Computed values

## baddeleyite (ZrO$_{2}$), hydrogen–chlorine defect pair (H$_{i}$–Cl$_{O}$)
r2SCAN results
trap level E$_{t}$ − E$_{v}$ (4+/2+): -0.34 eV
trap level E$_{t}$ − E$_{v}$ (2+/0): 3.04 eV
trap level E$_{t}$ − E$_{v}$ (0/-): 4.11 eV

## inverse spinel Zn2SnO4 (Imma), Sb on Sn's site
HSE06 results
trap level E$_{t}$ − E$_{v}$ (+/0): 2.79 eV
trap depth E$_{c}$ − E$_{t}$ (+/0): 0.03 eV

## rhombohedral YOF (R-3m), Mn on Y's site
HSE06 results
trap level E$_{t}$ − E$_{v}$ (2+/+): 1.35 eV
trap depth E$_{c}$ − E$_{t}$ (2+/+): 5.29 eV
trap level E$_{t}$ − E$_{v}$ (+/0): 1.65 eV
trap depth E$_{c}$ − E$_{t}$ (+/0): 4.99 eV
trap level E$_{t}$ − E$_{v}$ (0/-): 2.45 eV
trap depth E$_{c}$ − E$_{t}$ (0/-): 4.19 eV

## HfZrO$_{4}$ (Pc), yttrium–titanium defect pair (Y$_{Zr}$–Ti$_{Hf}$), an ordered alloy
PBE0 results
trap level E$_{t}$ − E$_{v}$ (0/-): 1.09 eV
trap level E$_{t}$ − E$_{v}$ (-/2-): 4.29 eV
trap level E$_{t}$ − E$_{v}$ (2-/3-): 5.69 eV